First-principles data

At the r2SCAN+rVV10 level, a substitutional Co impurity at the Al site in Al$_6$Ge$_5$ [R$\bar{3}$c] (substituted fraction x = 1/24) shows a substitution energy of 1.63 eV.

At the HSE06 level, Rh substituting for Ga (site 2 of 2) in hexagonal Ga2S3 [P61] (1 in 12) shows a substitution energy of 1.66 eV.

At the r²SCAN level, a substitutional Si impurity at the Ge site in Ir$_2$LaGeP [Cmme] (substituted fraction x = 1/6) shows a substitution energy of -0.53 eV.

At the r2SCAN+rVV10 level, a substitutional Mg impurity at the Au site in AuAcAsH [P3m1] (substituted fraction x = 1/8) shows a substitution energy of -0.24 eV.

According to r²SCAN, a substitutional Al impurity at the Sn site (site 1 of 2) in Sn$_3$AuBa$_2$ [Fmmm] (substituted fraction x = 1/12) has a substitution energy of 0.32 eV.

According to GGA-PBEsol, a substitutional Ta impurity at the Y site in Ag$_6$YMg [C2/m] (substituted fraction x = 1/4) has a substitution energy of 2.35 eV.

According to PET-OMat-S (machine-learned potential), a substitutional Pt impurity at the vanadium site in A15 PdV$_3$ (substituted fraction x = 1/24) has a substitution energy of -0.81 eV.

At the r2SCAN+rVV10 level, a substitutional Ta impurity at the W site in Al$_3$W [Pmm2] (substituted fraction x = 1/8) (remark: doubtful: it includes the strain energy of another functional's geometry) shows a substitution energy of -0.39 eV.

According to LDA, a substitutional Nb impurity at the W site in WZr$_3$N$_6$ [Cmc2$_1$] (substituted fraction x = 1/4) (remark: doubtful: it includes the strain energy of another functional's geometry) has a substitution energy of 0.42 eV.

At the r²SCAN level, a substitutional Ce impurity at the Ti site in TiN (substituted fraction x = 1/16) (remark: doubtful) shows a substitution energy of 2.74 eV.

At the PBEsol+D3(BJ) level, Pb substituting for Cu in stannite Cu2HgGeS4 [I-42m] (1 in 8) (remark: doubtful: it includes the strain energy of another functional's geometry) shows a substitution energy of 1.72 eV.

According to PET-OMAD-S (machine-learned potential), a substitutional Si impurity at the Ti site in δ′-Ti$_2$N (substituted fraction x = 1/20) has a substitution energy of 2.67 eV.

According to GGA-PBEsol, a substitutional Te impurity at the Se site (next to 2 Cu and 2 Ge) in orthorhombic Cu$_2$GeSe$_3$ (substituted fraction x = 1/15) (remark: doubtful: it relaxed to a cell whose proportions differ from the given one's by over 8%) has a substitution energy of 0.41 eV.

According to r²SCAN, a substitutional Pd impurity at the Pt site (12-fold site) in Sn$_2$Pt$_5$ [P4/mmm] (substituted fraction x = 1/20) has a substitution energy of -0.30 eV.

At the r²SCAN level, a substitutional Sn impurity at the Si site in PtHfSi [Pnma] (substituted fraction x = 1/8) shows a substitution energy of 1.81 eV.

At the r²SCAN level, a substitutional Br impurity at the Te site in Th3P4-type La$_3$Te$_4$ (substituted fraction x = 1/16) shows a substitution energy of -0.02 eV.